Computed values

UReC2 [Pnma] by DFT (r2SCAN) -> density 15.09 g/cm³, energy above competing phases -11 meV/atom, cohesive energy 7.32 eV/atom, states at Fermi level 0.48 per eV per atom
Co2Ni3Zn5 [P4/mmm] by DFT (r2SCAN) -> density 8.74 g/cm³, energy above competing phases 35 meV/atom
Rb2NaInH6 [No. 225] by DFT-PBEsol -> density 3.40 g/cm³
Co2Fe3AlO8 [No. 160] by r2SCAN+U -> density 5.00 g/cm³, energy above competing phases 60 meV/atom
RaBaZr2O6 [No. 225] by DFT (r2SCAN) -> density 7.06 g/cm³, energy above competing phases 1 meV/atom, cohesive energy 6.75 eV/atom
CaAl2As2 [No. 166] by r2SCAN+rVV10 -> density 3.51 g/cm³, energy above competing phases 31 meV/atom, cohesive energy 3.98 eV/atom
Fe2TaSi [No. 225] by DFT (r2SCAN) -> density 10.73 g/cm³, cohesive energy 5.78 eV/atom, states at Fermi level 0.26 per eV per atom
Co8Si [No. 139] by DFT (r2SCAN) -> density 8.51 g/cm³, energy above competing phases 55 meV/atom, cohesive energy 4.77 eV/atom, states at Fermi level 0.65 per eV per atom
MnCl2 [No. 122] by PBE+U -> density 2.05 g/cm³ [observed: MnCl2 (scacchite, R-3m): density = 2.98 g/cm³ (specific gravity)]
Tl3WO3F3 [No. 146] by r2SCAN+rVV10 -> density 8.41 g/cm³, energy above competing phases -24 meV/atom, cohesive energy 4.76 eV/atom
SrLu3Ni2Ge6 [No. 191] by DFT (r2SCAN) -> density 8.20 g/cm³, cohesive energy 4.63 eV/atom, states at Fermi level 0.263 per eV per atom
K4Ni3F12 [No. 141] by r2SCAN+U -> density 3.61 g/cm³, energy above competing phases 10 meV/atom
CrTi2O5 [Cmcm] by DFT-PBE -> density 4.09 g/cm³, energy above competing phases 65 meV/atom, cohesive energy 6.42 eV/atom, states at Fermi level 0.40 per eV per atom
ordered In0.2Al0.8P [No. 160] by DFT (r2SCAN) -> density 2.91 g/cm³, energy above competing phases 20 meV/atom, cohesive energy 4.02 eV/atom
BaAl2O4 [No. 40] by DFT (r2SCAN) -> density 4.08 g/cm³, energy above competing phases -24 meV/atom, cohesive energy 6.27 eV/atom [observed: BaAl2O4 (P63): density = 3.99 g/cm³]
Zr3Ir5B2 [No. 127] by DFT-PBE -> density 14.08 g/cm³, energy above competing phases 102 meV/atom, cohesive energy 7.55 eV/atom, states at Fermi level 0.41 per eV per atom
FeVO3 [No. 33] by DFT (r2SCAN) -> density 4.90 g/cm³, energy above competing phases 28 meV/atom, cohesive energy 5.73 eV/atom
LiBeBrCl2 [No. 36] by DFT-PBE -> density 2.31 g/cm³, cohesive energy 3.41 eV/atom
Al2Te3 [No. 9] by DFT (r2SCAN) -> density 4.43 g/cm³, cohesive energy 3.35 eV/atom [observed: Al2Te3 (hexagonal, P63mc): density = 4.5 g/cm³; Al2Te3 (phase not stated): cohesive energy = 3.36 eV per atom (heats of formation)]
MnGaSb2O6 [No. 1] by r2SCAN+rVV10 -> density 5.23 g/cm³, energy above competing phases 46 meV/atom, cohesive energy 4.67 eV/atom
LuCo2Al [Fm-3m] by DFT (r2SCAN) -> density 9.16 g/cm³, energy above competing phases 87 meV/atom, cohesive energy 4.63 eV/atom, states at Fermi level 0.44 per eV per atom
KCr9V6O20 [No. 2] by r2SCAN+U -> density 4.83 g/cm³, energy above competing phases 82 meV/atom
ThCoSi3 [No. 107] by DFT (r2SCAN) -> density 7.63 g/cm³, energy above competing phases -20 meV/atom, cohesive energy 5.57 eV/atom, states at Fermi level 0.31 per eV per atom
Ce3Te [Pm-3m] by DFT-PBE -> density 8.57 g/cm³, energy above competing phases 75 meV/atom, cohesive energy 4.50 eV/atom, states at Fermi level 2.11 per eV per atom